Computed values

La3Th [P21/m] by r²SCAN+rVV10 -> formation energy 0.08 eV/atom
NbP₂ [C2/m] by r²SCAN -> formation energy -0.77 eV/atom
LaBiOS₂ [P4/nmm] by rev-vdW-DF2 -> formation energy -1.87 eV/atom
TaPt [P4/mmm] by GGA-PBEsol -> formation energy -0.67 eV/atom
TlSnF₃ [R3c] by rev-vdW-DF2 -> formation energy -2.15 eV/atom
WOBr₄ [I4] by r²SCAN+rVV10 -> formation energy -1.00 eV/atom; vs expt.: formation enthalpy -551.5 kJ/mol (single crystal)
La₂HgTe [I4/mmm] by r²SCAN+rVV10 -> formation energy -0.99 eV/atom
Li₂SrSn₂Te₄ [R3̄m] by r²SCAN -> formation energy -0.92 eV/atom
CuAsO₃ [R3c], NSP calculation by r²SCAN -> formation energy -0.84 eV/atom
ZrPb [P4/mmm] by r²SCAN -> formation energy -0.20 eV/atom
TaIO₅ [Pma2] by r²SCAN -> formation energy -1.61 eV/atom
MgAl₂As₂Se₄ [P3̄m1] by optB86b-vdW -> formation energy -0.73 eV/atom